Calculated properties

Compound; Symmetry; Theory; Result
tetragonal CuCsC2; P4/mmm; B3LYP+SOC; "Hill shear modulus 11.28 GPa; E_Hill 29.30 GPa; c11 22.45 GPa; c12 10.07 GPa; c13 0.37 GPa; c33 233.6 GPa"
tetragonal PbGe2Si5; I-42m; AM05; "Hill shear modulus 48.73 GPa; E_Hill 119.5 GPa; c11 120.5 GPa; c12 47.48 GPa; c13 49.04 GPa; c33 120.8 GPa"
tetragonal PbAg2MgS4; P-42m; PET-OMAD-S (machine-learned potential); "Hill shear modulus 16.83 GPa; E_Hill 45.83 GPa; c11 67.90 GPa; c12 48.51 GPa; c13 48.30 GPa; c33 70.34 GPa"
tetragonal ordered Ba0.5Sr0.5ZnSi0.75Ge0.25; I4mm; PET-OMAD-S (machine-learned potential); "Hill shear modulus 25.02 GPa; E_Hill 61.82 GPa; c11 89.33 GPa; c12 11.50 GPa; c13 26.19 GPa; c33 50.38 GPa"
tetragonal CuBO2; I-42d; PBEsol; "Hill shear modulus 76.89 GPa; E_Hill 207.2 GPa; c11 328.2 GPa; c12 181.3 GPa; c13 176.3 GPa"
hexagonal IrCsTe2; P63/mmc; PET-MAD-S 1.6 (machine-learned potential); "Hill shear modulus 22.33 GPa; E_Hill 57.18 GPa; c11 82.87 GPa; c12 29.66 GPa; c13 28.61 GPa; c33 57.55 GPa"
In3Ga2P3Sb2; R3m; PBEsol; "Hill shear modulus 28.27 GPa; E_Hill 72.70 GPa; c11 96.27 GPa; c12 34.10 GPa; c13 32.46 GPa; c33 121.0 GPa"
cubic PbZnBa2; Fm-3m; HSE06; "Hill shear modulus 17.33 GPa; E_Hill 41.92 GPa; c11 42.92 GPa; c12 14.63 GPa; c44 19.84 GPa; Hill-averaged Poisson ratio 0.210"